DFT (LDA) gives GaAl3Sb4 in P-43m a GaSb–AlSb mixing energy (F-43m endmembers as reference) of 3.309 meV atom⁻¹.

DFT (r2SCAN) gives GaAlSb2 in P-4m2 a GaSb–AlSb mixing energy (F-43m endmembers as reference) of 3.981 meV atom⁻¹.